Calculated properties

Within WC, cubic Laves phase Cr₂Ti (pressure: 4 GPa) is found to have a density of electronic states g(E) within roughly 0.2 eV on either side of the Fermi level of 0.539 states/eV per atom.
Within HSE06+D3, C₇H₅P (Pc, no. 7) (pressure: 1.5 GPa) is found to have a largest C–ligand distance in the first coordination shell of 1.424 Å and a volumetric strain of -12.67 %.